Calculated properties

Formula & Case & Theory & Remark & Coverage-induced change in adsorption energy from the clean surface (positive if weaker) [eV] \\
\hline
N2 adsorbed on Mo(110) precovered with 2.3 (Cp) per nm² & 1.75 nm² cell & RPBE//rev-vdW-DF2 & the same calculation in rev-vdW-DF2 missed its lab check on clean surfaces; the clean surface's cell may differ in width & 0.18 \\